Compound & Symmetry & Theory & Result \\
\hline
Ba₄RhO₂ (barium rhodium oxide) & Cmcm & r2SCAN+rVV10 & reflectance (450 nm) 36 %; reflectance (550 nm) 44 %; reflectance (633 nm) 46 %; reflectance (650 nm) 47 % \\
LuKPo₂ & R3̄m & r2SCAN+rVV10 shifted to the HSE06 gap & refractive index at long wavelengths 2.73; electronic permittivity 7.45; refractive index at 589 nm 3.26; birefringence at long wavelengths 0.221; birefringence at 589 nm 0.561; onset of direct absorption at 1 per μm 2.26 eV \\
Y₅Rh₂Sb (yttrium rhodium antimonide) & I4/mcm & r2SCAN meta-GGA & states at the Fermi level per eV per atom of its element (Y 4d) 0.95; states at the Fermi level per eV per atom of its element (Rh 4d) 0.41; states at the Fermi level per eV per atom of its element (Sb 5s) 0.011; states at the Fermi level per eV per atom of its element (Sb 5p) 0.16 \\
C₁₃H₉NO₃ & P1̄ & HSE06 hybrid DFT & theoretical band gap 3.2 eV \\